| crystal | symmetry | functional | remark | result |
|---|---|---|---|---|
| CuB2C8N8 | C2/m | DFT-HSE06 | - | calculated E_g (1L) 4.75 eV |
| Au3Sb2F18 | P2_1/c | r2SCAN+rVV10 | - | calculated E_g (1L) 1.23 eV; calculated single-layer band gap including spin-orbit interaction 1.07 eV |
| strontium perrhenate | P-3m1 | DFT-HSE06 | - | calculated E_g (1L) 5.94 eV |
| FeS2O8 | C2/m | DFT-HSE06 | - | calculated E_g (1L) 0.38 eV |
| yttrium trinitrate | P2_1/c | r2SCAN+rVV10 | - | calculated E_g (1L) 3.92 eV |
| magnesium indium telluride | R-3m | DFT-HSE06 | - | calculated E_g (1L) 1.27 eV |
| Ba3S2 | R-3m | r2SCAN+rVV10 | - | calculated E_g (1L) 0.00 eV |
| Al(SH)S | Cmc21 | r2SCAN+rVV10 | - | calculated E_g (1L) 2.39 eV |
| Na2CeI6 | R-3 | r2SCAN+rVV10 | - | calculated E_g (1L) 1.09 eV; calculated E_g,dir (monolayer) 1.09 eV; calculated single-layer band gap including spin-orbit interaction 0.96 eV |
| CrMn3O8 | R-3m | r2SCAN+U+rVV10 | - | calculated E_g (1L) 0.69 eV; calculated minimum spin-conserving direct band gap of the monolayer 0.90 eV |
| Sn2TeBr2 | R-3m | DFT-HSE06 | - | calculated E_g (1L) 1.80 eV |
| GdH2Br | R-3m | DFT-HSE06 | - | calculated E_g (1L) 2.55 eV |
| Co2SeS | P2 | r2SCAN+rVV10 | - | calculated E_g (1L) 0.00 eV |
| Mn2IBr3 | P-3m1 | DFT-HSE06 | - | calculated E_g (1L) 3.63 eV |
| Mn2Cl3F | C2/m | DFT-HSE06 | - | calculated E_g (1L) 4.98 eV |
| TlBr | Cmcm | DFT-HSE06 | - | calculated E_g (1L) 3.82 eV |
| nickelous hydroxide | P-3m1 | DFT-HSE06 | - | calculated E_g (1L) 3.14 eV |
| Ca(OTf)2 | R-3 | DFT-HSE06 | - | calculated E_g (1L) 8.49 eV |
| Co3PtTe8 | C2/m | r2SCAN+rVV10 | - | calculated E_g (1L) 0.00 eV |
| PrI2Cl | Cmcm | DFT-HSE06 | 4f levels left out | calculated E_g (1L) 3.80 eV |
| In2MgSe2S2 | R-3m | DFT-HSE06 | - | calculated E_g (1L) 2.49 eV |
| PtP2S6 | R3 | DFT-HSE06 | - | calculated E_g (1L) 2.15 eV |
| Sr3Bi2Se6 | R-3m | DFT-HSE06 | - | calculated E_g (1L) 1.85 eV |
| SnLa2Br8 | C2/m | DFT-HSE06 | - | calculated E_g (1L) 3.43 eV |
| LaS2Br2 | C2/m | DFT-HSE06 | - | calculated E_g (1L) 2.56 eV |
| CdCaSbI | R-3m | DFT-HSE06 | - | calculated E_g (1L) 1.42 eV |
| Ti2TeSe6 | C2/m | DFT-HSE06 | - | calculated E_g (1L) 0.71 eV |
| BaSn2O4H2 | P2_1/m | r2SCAN+rVV10 | - | calculated E_g (1L) 3.35 eV; calculated E_g,dir (monolayer) 3.37 eV; calculated single-layer band gap including spin-orbit interaction 3.35 eV |
| TaKOI4 | C2 | DFT-HSE06 | - | calculated E_g (1L) 1.68 eV |
| AuSe | C2/m | DFT-HSE06 | - | calculated E_g (1L) 1.83 eV |
| V2MgO2F8 | C2/m | r2SCAN+rVV10 | - | calculated E_g (1L) 3.83 eV |
| Si2Se | Cmcm | DFT-HSE06 | - | calculated E_g (1L) 0.71 eV |